crystal  case  functional  result
reaction Ti(CH3CH(CH2)CH3)(N(CH3)2)2Cl* → Ti(N(CH3)2)2Cl* + CH3CH(CH2)CH3* on Al-terminated Al3Ti(110)  -  RPBE//rev-vdW-DF2  activation barrier relative to the adsorbed reactant 0.32 eV
fourth transition state in the aqueous cleavage of the Si-Ge bond of Si(GeH3)F2-GeH3 (a cluster model of SiGe) by HF2⁻  3 further explicit waters, etchant at 1 mol/L, associative path; at this point: H transfer  ωB97M-V/SMD//B3LYP-D4  net atomic charge of the silicon centre from intrinsic atomic orbitals 1.72 e; IAO charge on the leaving Ge -0.25 e